First-principles data

Ge (Fd-3m) with Te on 3.12% of the Ge sites (1.4×10²¹ cm⁻³), periodic array of neutral dopants, at the undoped r2SCAN lattice, no spin-orbit coupling, conduction band edge taken at L
functional: HSE06 on r2SCAN geometries
remark: not checked against measurements; the sampled k-points may miss some valleys
E_F − E_C: 0.558 eV

R3m InGaZnO₄ with Ge substituted for 6.25% of the Ga atoms (7.7×10²⁰ cm⁻³), crystalline, Ga and Zn in distinct layers, ordered neutral dopants, lattice constants fixed at pristine r2SCAN values, SOC neglected
functional: DFT (r2SCAN)
remark: not checked against measurements
height of the Fermi level above the conduction band bottom in the undoped crystal with the same free-electron density and a uniform neutralising background: 1.003 eV